First-principles data

PBEsol predicts that the (100) facet of Sc2Ru3In intermetallic [Cmmm] (4.4 Å slab) has a density of states within about 0.2 eV of the Fermi level of 1.368 states/eV per atom.